DFT results

Compound	Space group	Theory	Result
AgZn2GaSe4	I-42m	a learned potential, quasi-harmonic to first order, on a structure that the potential relaxed and DFT didn't	orientationally averaged coefficient of linear thermal expansion α at 300 K from a machine-learned interatomic potential 6.7 ppm/°C; MLIP-predicted mean CLTE, 300 K to 1000 K 7.2 ppm/°C; thermodynamic Grüneisen parameter at 300 K computed with a machine-learned interatomic potential 0.79; thermal pressure coefficient at 300 K from a machine-learning potential 1.32 MPa/K; linear thermal expansion coefficient along the a axis at 300 K from a machine-learning potential 8.8 ppm/°C; linear thermal expansion coefficient along the b axis at 300 K from a machine-learned potential 8.8 ppm/°C
Zn4SeS3	I-42m	a learned potential, quasi-harmonic to first order, on a structure that the potential relaxed and DFT didn't	orientationally averaged coefficient of linear thermal expansion α at 300 K from a machine-learned interatomic potential 6.0 ppm/°C; MLIP-predicted mean CLTE, 300 K to 1000 K 6.8 ppm/°C; thermodynamic Grüneisen parameter at 300 K computed with a machine-learned interatomic potential 0.75; thermal pressure coefficient at 300 K from a machine-learning potential 1.38 MPa/K; linear thermal expansion coefficient along the a axis at 300 K from a machine-learning potential 6.2 ppm/°C; linear thermal expansion coefficient along the b axis at 300 K from a machine-learned potential 6.2 ppm/°C
GaAl2N3	Cmc2_1	a learned potential, quasi-harmonic to first order, on a structure that the potential relaxed and DFT didn't	orientationally averaged coefficient of linear thermal expansion α at 300 K from a machine-learned interatomic potential 3.2 ppm/°C; MLIP-predicted mean CLTE, 300 K to 1000 K 5.0 ppm/°C; thermodynamic Grüneisen parameter at 300 K computed with a machine-learned interatomic potential 0.81; thermal pressure coefficient at 300 K from a machine-learning potential 1.96 MPa/K; linear thermal expansion coefficient along the a axis at 300 K from a machine-learning potential 3.4 ppm/°C; linear thermal expansion coefficient along the b axis at 300 K from a machine-learned potential 3.4 ppm/°C
YMoN3	C2/c	a learned potential, quasi-harmonic to first order, on a structure that the potential relaxed and DFT didn't	orientationally averaged coefficient of linear thermal expansion α at 300 K from a machine-learned interatomic potential 9.2 ppm/°C; MLIP-predicted mean CLTE, 300 K to 1000 K 10.3 ppm/°C; thermodynamic Grüneisen parameter at 300 K computed with a machine-learned interatomic potential 0.94; thermal pressure coefficient at 300 K from a machine-learning potential 2.01 MPa/K